DFT results

## InGeSbS (P3m1)
r²SCAN+rVV10 results
formation energy per atom: -0.3 eV/atom

## Ag₂CdGeSe₂Te₂ (C2)
DFT (LDA) results
formation energy per atom: -0.2 eV/atom

## CuRuTa₂ (Cmmm)
hybrid DFT (HSE06) results
formation energy per atom: -0.1 eV/atom

## MoNbSe₂Te₂ (P3m1)
vdW-DF results
remark: doubtful
formation energy per atom: -0.5 eV/atom

## BaPdZnIn (R3m)
hybrid DFT (HSE06) results
formation energy per atom: -0.6 eV/atom

## Ag₂GeTe₄Zn (I4̄2m)
DFT (PBEsol) results
formation energy per atom: -0.1 eV/atom

## IrRuSnTi (I4̄m2)
r²SCAN+rVV10 results
formation energy per atom: -0.6 eV/atom

## Sc2GaN3 (P21/m)
PET-OMAD-S (machine-learned potential) results
formation energy per atom: -1.4 eV/atom

## AuO₃Ru (Pmmm)
DFT (r2SCAN) results
formation energy per atom: -0.6 eV/atom

## Cd₂RaSb₂ (P3̄m1)
hybrid DFT (HSE06) results
formation energy per atom: -0.6 eV/atom

## C₂N₂NiSSe (Cm)
DFT (LDA) results
formation energy per atom: 0.2 eV/atom

## Cr2MoFe (R-3m)
WC results
remark: doubtful: it includes the strain energy of another functional's geometry
formation energy per atom: 0.2 eV/atom